DFT results

We ran HSE on the (010) surface of In5P2Sb3 (Immm) (11.5 Å film) (remark: doubtful: it includes the strain energy of another functional's geometry) and found that its surface energy is 0.2 J/m2.

When a neutral O vacancy (3-fold site) in ZnBi2MnO6 (R3) (30-atom cell, from the pure elements) is calculated with GGA-PBEsol, the formation energy is 3.5 eV.

We ran HSE on the neutral iodine vacancy (site 2 of 5) in Cs$_2$Hg$_3$I$_8$ (Cm, monoclinic) (26-atom cell) and found that its computed widest gap near the Fermi level is 1.120 eV, its computed gap between filled and empty levels is 0.957 eV, its net spin moment of the cell is 1 μB and its largest spin moment on one atom is 0.287 μB.

We ran r²SCAN on CuGa$_3$As$_2$Se$_2$ (P-4m2, tetragonal) and found that its lattice constant a is 3.980 Å and its lattice constant c is 11.27 Å.

When rock-salt ThN is calculated with GGA-PBEsol, the computed band gap is 0.0 eV.

We ran HISS on Au$_3$Ag$_2$In (Pmmn, orthorhombic) and found that its density of states within about 0.4 eV of the Fermi level is 0.224 states/eV per atom.

When the (010) surface of Ti2HgBr4 (C2/m) (3.4 Å film) is calculated with HISS, the electron affinity is 2.5 eV.

When N substituting for O (site 3 of 3) in WTi3O8 (C2) (1 in 24) is calculated with r²SCAN+D3(BJ)-ATM, the density of states within about 0.4 eV of the Fermi level is 0.397 states/eV per atom, the spin polarisation near the Fermi level is 51.81 %, the net spin moment of the cell is 3.738 μB and the largest spin moment on one atom is 0.340 μB.

We ran HSE on gold substituting for niobium in cubic pyrochlore Ca$_2$Nb$_2$O$_7$ (1 in 8) and found that its computed gap between filled and empty levels is 1.177 eV.

We ran PBEsol+D3(BJ) on the (010) facet of SrLaAuSTe$_2$ (Cmcm, orthorhombic) (14.4 Å film) and found that its electron affinity is 2.7 eV.

When LaY2In3Se6 (C2/m) is calculated with r²SCAN, the hole mass (harmonic mean over directions) is 0.255 m_e, the shear modulus (Hill average) is 21.64 GPa, the Young's modulus (Hill average) is 54.78 GPa, the energy of mixing from YInSe2 and LaInSe2 in the R-3m structure is 4.087 meV/atom, the Poisson's ratio (Hill average) is 0.266 and the longitudinal speed of sound in a polycrystal is 3.582 km/s.

When a sheet of YInSe$_3$ (P3m1, trigonal) (1 layer) is calculated with HSE06+D3(BJ), the computed smallest direct gap is 1.153 eV.